DFT results

Ag diffusion along the Σ5 (210)[001] symmetric tilt grain boundary in fcc Cu by DFT-PBEsol (remark: the same calculation in r2SCAN missed its lab check) => migration barrier of the pair of substitutional Ag and a vacancy on Cu sites (along [001]) 1.14 eV, migration barrier of the pair of substitutional Ag and a vacancy on Cu sites (along [1-20]) 1.14 eV, migration barrier of the Ag interstitial or interstitialcy (along [001]) 1.34 eV, migration barrier of the Ag interstitial or interstitialcy (along [1-20]) 1.49 eV